First-principles data

PBEsol gives layered hexagonal (held flat) AlN with Mg on 16.7% of the cation sites and Sn on 16.7% of the cation sites (stress-free, one quasi-random Al32Mg8Sn8N48 cell) (remark: not checked against measurements) an energy relative to the wurtzite phase of 194.1 meV per formula unit.
PBEsol predicts that layered hexagonal (held flat) AlN with Ca on 16.7% of the cation sites and Ge on 16.7% of the cation sites (stress-free, one quasi-random Al32Ca8Ge8N48 cell) (remark: not checked against measurements) has an energy relative to the wurtzite phase of 249.2 meV per formula unit.
PBEsol predicts that arsenic-substituted GaN in the layered hexagonal structure held planar, with 4.17% of anion sites occupied by As (Ga48N46As2 cell at its equilibrium lattice parameters) (remark: not checked against measurements) has an energy relative to the wurtzite phase of 491.0 meV per formula unit.
LDA gives cubic zinc-blende Zn0.67Mg0.33O with Ge substituted on 4.17% of the cation sites and 4.17% of the cation sites left vacant for charge compensation (cell and ions relaxed to zero stress, single Zn28Mg16Ge2O48 SQS cell) (remark: not checked against measurements) an energy relative to the wurtzite phase of 40.0 meV per formula unit.
r²SCAN+rVV10 predicts that halite-type ZnS with magnesium replacing 8.33% of the host cations (cell and ions relaxed to zero stress, single Zn44Mg4S48 SQS cell) (remark: this method missed its lab check) has an energy relative to the wurtzite phase of 494.7 meV per formula unit.
r²SCAN predicts that AlN in the flat-layer P6_3/mmc-type hexagonal structure (planarity imposed), with Mg on 25% and V on 12.5% of cation sites (cell and ions relaxed to zero stress, single Al30Mg12V6N48 SQS cell) (remark: not checked against measurements) has an energy relative to the wurtzite phase of 77.6 meV per formula unit.
PBEsol predicts that Al0.75Sc0.25N in the flat-layer P6_3/mmc-type hexagonal structure (planarity imposed), with Zn on 2.08% and Hf on 2.08% of cation sites (cell and ions relaxed to zero stress, single Al34Sc12HfZnN48 SQS cell) (remark: not checked against measurements) has an energy relative to the wurtzite phase of 73.3 meV per formula unit.
LDA predicts that phosphorus-substituted Al0.67Sc0.33N in the layered hexagonal structure held planar, with 2.08% of anion sites occupied by P (cell and ions relaxed to zero stress, single Al32Sc16PN47 SQS cell) (remark: not checked against measurements) has an energy relative to the wurtzite phase of 72.4 meV per formula unit.
LDA gives zinc blende AlN co-doped with 12.5% Be and 12.5% Zr on the cation sites (cell and ions relaxed to zero stress, single Al36Be6Zr6N48 SQS cell) (remark: not checked against measurements) an energy relative to the wurtzite phase of 45.2 meV per formula unit.
r²SCAN+rVV10 predicts that ZnO in the flat-layer P6_3/mmc-type hexagonal structure (planarity imposed), with Na on 8.33% and In on 8.33% of cation sites (cell and ions relaxed to zero stress, single Zn40Na4In4O48 SQS cell) (remark: not checked against measurements) has an energy relative to the wurtzite phase of 58.3 meV per formula unit.
r²SCAN predicts that cubic rocksalt (B1) AlN with strontium and zirconium substituting 4.17% and 4.17% of the cations, respectively (cell and ions relaxed to zero stress, single Al44Sr2Zr2N48 SQS cell) (remark: the same calculation in r2SCAN+rVV10 missed its lab check) has an energy relative to the wurtzite phase of 406.2 meV per formula unit.
PBEsol predicts that zinc blende Zn0.67Mg0.33O with La on 12.5% of the cation sites and compensating vacancies on 6.25% of the cation sites (stress-free, one quasi-random Zn23Mg16La6O48 cell) (remark: not checked against measurements) has an energy relative to the wurtzite phase of 21.7 meV per formula unit.
r²SCAN gives cubic rocksalt (B1) AlN with lithium and phosphorus substituting 12.5% and 12.5% of the cations, respectively (cell and ions relaxed to zero stress, single Al36Li6P6N48 SQS cell) (remark: the same calculation in r2SCAN+rVV10 missed its lab check) an energy relative to the wurtzite phase of 245.2 meV per formula unit.
r²SCAN predicts that halite-type GaN with iron replacing 8.33% of the host cations (cell and ions relaxed to zero stress, single Ga44Fe4N48 SQS cell) (remark: the same calculation in r2SCAN+rVV10 missed its lab check; an electronic state is unsure) has an energy relative to the wurtzite phase of 879.1 meV per formula unit.
r²SCAN predicts that zinc blende Al0.67Sc0.33N co-doped with 2.08% Ca and 2.08% Si on the cation sites (cell and ions relaxed to zero stress, single Al30Sc16SiCaN48 SQS cell) (remark: not checked against measurements) has an energy relative to the wurtzite phase of 108.3 meV per formula unit.
r²SCAN gives rock salt GaN with Cr on 4.17% of the cation sites (stress-free, one quasi-random Ga46Cr2N48 cell) (remark: the same calculation in r2SCAN+rVV10 missed its lab check) an energy relative to the wurtzite phase of 838.5 meV per formula unit.
r²SCAN+rVV10 predicts that cubic rocksalt (B1) AlN with magnesium and zirconium substituting 12.5% and 12.5% of the cations, respectively (cell and ions relaxed to zero stress, single Al36Mg6Zr6N48 SQS cell) (remark: this method missed its lab check) has an energy relative to the wurtzite phase of 153.9 meV per formula unit.
r²SCAN+rVV10 predicts that zinc blende GaN co-doped with 8.33% Li and 8.33% Ta on the cation sites (cell and ions relaxed to zero stress, single Ga40Li4Ta4N48 SQS cell) (remark: not checked against measurements) has an energy relative to the wurtzite phase of -19.7 meV per formula unit.
PBEsol gives NaCl-type Zn0.67Mg0.33O with La on 8.33% of cation sites, compensated by 4.17% cation-site vacancies (cell and ions relaxed to zero stress, single Zn26Mg16La4O48 SQS cell) (remark: the same calculation in r2SCAN+rVV10 missed its lab check; a harder search found a lower structure) an energy relative to the wurtzite phase of 62.1 meV per formula unit.
HSE06 on r²SCAN+rVV10 geometries gives rock salt Zn0.67Mg0.33O with S on 8.33% of the anion sites (stress-free, one quasi-random Zn32Mg16O44S4 cell) (remark: the same calculation in r2SCAN+rVV10 missed its lab check) an energy relative to the wurtzite phase of 203.5 meV per formula unit.
r²SCAN+rVV10 predicts that magnesium-doped BeO, hexagonal BN-like polymorph with planarity enforced, 8.33% cation-site doping (cell and ions relaxed to zero stress, single Be44Mg4O48 SQS cell) (remark: not checked against measurements) has an energy relative to the wurtzite phase of 270.0 meV per formula unit.
HSE06 on r²SCAN+rVV10 geometries gives cubic rocksalt (B1) AlN with magnesium and germanium substituting 8.33% and 8.33% of the cations, respectively (cell and ions relaxed to zero stress, single Al40Mg4Ge4N48 SQS cell) (remark: the same calculation in r2SCAN+rVV10 missed its lab check) an energy relative to the wurtzite phase of 308.3 meV per formula unit.
r²SCAN+rVV10 predicts that Al0.67Sc0.33N in the flat-layer P6_3/mmc-type hexagonal structure (planarity imposed), with Mg on 4.17% and Si on 4.17% of cation sites (cell and ions relaxed to zero stress, single Al28Sc16Si2Mg2N48 SQS cell) (remark: not checked against measurements) has an energy relative to the wurtzite phase of 73.9 meV per formula unit.